Ti3Cu2Al in Pmmn by GGA-PBE -> theoretical band gap 0.00 eV
ordered Hf0.25Zr0.5Ti0.25O2 in Pm by HSE -> theoretical band gap 3.88 eV
ordered ZnIn0.5Al1.5O4 in R-3m, shear strain of +3.6% between the [1-100] and [0001] directions by GGA-PBE -> theoretical band gap 2.79 eV
NbW2Mo2 in Cm, ε_biax = +3.6% in the (001) plane by r²SCAN -> theoretical band gap 0.00 eV
ordered Ge0.75Sn0.25 in R3m by DFT-LDA -> theoretical band gap 0.00 eV
InGaO3 in R3c by HSE06@PBE -> theoretical band gap 3.29 eV [experiment: InGaO3 (β-Ga2O3 type, C2/m): band gap = 3.3 eV (approximate)]
ordered KCl0.5Br0.5 in R-3m, ε_biax = +0.75% in the (0001) plane by HSE06@PBE -> theoretical band gap 5.82 eV
Cd4SSe2Te in Cm by HSE03 -> theoretical band gap 1.13 eV
ordered Si0.5Ge0.5 in P3m1 by GFN1-xTB (tight binding) -> theoretical band gap 0.21 eV [experiment: Si0.5Ge0.5 (alloy, amorphous): optical gap = 1.45 eV (film, hydrogenated a-Si,Ge:H, about 50 at.% Ge, glow discharge, Tauc plot)]
LiAlC in P63/mmc by HSE -> theoretical band gap 2.53 eV
BaCuSb in P63/mmc, at 1 GPa by SCAN -> theoretical band gap 0.00 eV
RhNi2Cu2Al5 in Cm, shear strain of +4.5% between the [001] and [010] directions by GGA-PBEsol -> theoretical band gap 0.00 eV